Simulation summary

BEEF-vdW predicts that the (001) facet of Mg8AuAl2 (space group #71) (14.3 Å thick layer) has a surface formation energy of 0.8 J/m².
PET-MAD-S 1.6 (machine-learned potential) predicts that the (010) surface of NbMo4 (space group Fmmm) (9.0 Å film) has a surface formation energy of 2.8 J/m².
HISS predicts that the (010) surface of Ca2Cu2Sn (space group C2/c) (11.2 Å film) (remark: doubtful: it includes the strain energy of another functional's geometry) has a surface formation energy of 0.8 J/m².
PET-OMat-S (machine-learned potential) predicts that the (010) facet of V2TaNbO8 (space group #71) (9.8 Å thick layer) has a surface formation energy of 1.3 J/m².
DFT (LDA) gives the (010) facet of SnZrS3 (space group #62) (5.5 Å thick layer) (remark: doubtful: it includes the strain energy of another functional's geometry) a surface formation energy of 0.7 J/m².
SevenNet-0 (machine-learned potential) gives the (111) facet of RhNi3 (space group #221) (6.2 Å thick layer) a surface formation energy of 1.7 J/m².
PET-MAD-S 1.6 (machine-learned potential) gives the (001) facet of CsBH4 (space group #216) (14.4 Å thick layer) a surface formation energy of 0.1 J/m².
DFT-r2SCAN predicts that the (111) facet of Hf2Ru6C (space group #225) (18.3 Å thick layer) has a surface formation energy of 2.7 J/m².